* Sc migration along the hcp Ru (11-21)[1-100] symmetric tilt GB: RPBE (remark: the same calculation in r2SCAN missed its lab check) Em(Sc_Ru–V_Ru) along [1-100] 1.78 eV, Em(Sc_Ru–V_Ru) along [11-2-6] 1.78 eV